In₂PAs [P4̄m2] was studied in PBEsol, where its average volume per atom equals 27 A^3/atom.
Within r2SCAN, CaMg7Sn4 [P-43m] (remark: doubtful: it includes the strain energy of another functional's geometry) is found to have a ΔE_f of -0.3 eV/atom.